{"compound": "Na2CdPb", "space_group": "F-43m", "system": "r2SCAN structure", "method": "HSE06 + Boltzmann transport with a constant mean free path", "remark": "the same calculation in r2SCAN missed its lab check", "apparent carrier concentration from the magnitude of the mean Hall coefficient at 295 K [×10²² cm⁻³]": 0.266, "Hall mobility at 295 K divided by the mean free path in nm [cm2/V·s]": 3.88}
{"compound": "the aqueous cleavage of the Si-N bond of SiH-NH at a corner of the cage Si4(NH)6, whose other corners bear H (a cluster model of silicon nitride) by water", "system": "3 further explicit waters, in pure water, a second alternative to the lowest path found, associative path", "method": "r2SCAN-D4/SMD//B3LYP-D4", "remark": "this method missed its lab check; ωB97M-V's Si-N barriers are far below those from measured etch rates", "Gibbs free energy of activation ΔG‡ at 25 °C for the greatest climb from the reactants or any previously reached minimum [kJ mol⁻¹]": 73.0}